Simulation summary

1. hafnon (HfSiO4), Ti substituting for Hf adjacent to Al substituting for Si, charge +2, spin 3/2, about C1 symmetry, nucleus: Ti with 7 O at 1.93 to 2.30 Å, part of the defect, 4.64 Å from the atom with the most spin: hybrid DFT (HSE06) (remark: transition-metal guests' couplings missed their lab check; much of the isotropic part may be the PAW potential's error; the orbital term is left out, and may be large) principal value of A(⁴⁷Ti) with the smallest magnitude 1.38 MHz, ⁴⁷Ti principal hyperfine coupling constant (intermediate in magnitude) 1.52 MHz, largest-magnitude principal value of the ⁴⁷Ti hyperfine tensor 1.68 MHz, core correction A1c to the isotropic ⁴⁷Ti HFCC -0.62 MHz
2. AlN, missing N atom adjacent to Hf substituting for Al, total spin moment of 2 μB in the 0 charge state and 1 μB in the -1 charge state: hybrid DFT (HSE06) (remark: such values missed their lab check) PL band width W(0 K) for hole capture by the -1 state 0.52 eV